Computed values

formula; case; theory; remark; result
amorphous HfO2 with 6.7 OH per nm²; "reaction O-H* + Hf(NO3)4 → O-Hf(NO3)3* + HNO3 at a full inhibitor layer of aniline (bound by aniline + OH* → C6H6N* + H2O; 4.2 per nm²), 1.19 nm² cell, gas at 10 Pa"; transition-state theory on r²SCAN+rVV10; "not checked against measurements; a surface atom is drawn up, over an unknown barrier; from a constrained structure, not a true saddle; one patch of a glass that a learned potential made; the top may be a constrained point on the way into the layer; with estimated vibrations"; "common logarithm of the net per-site reaction rate in s⁻¹ at 150 °C, competition from other reactions ignored -24.4; common logarithm of the net per-site reaction rate in s⁻¹ at 250 °C, competition from other reactions ignored -19.4; common logarithm of the net per-site reaction rate in s⁻¹ at 350 °C, competition from other reactions ignored -16.2"
clean TiN(100) surface; "reaction [C2H5S]* + MoCl5 → Cl* + [C2H5S]MoCl4* at a full inhibitor layer of diethyl disulfide (bound by Et2S2 → 2 C2H5S*; 2.8 per nm²), in-plane cell area 1.78 nm²"; r²SCAN+rVV10; "not checked against measurements; the top may be a constrained point on the way into the layer"; transition-state level, with the zero of energy at the separated reactants -1.09 eV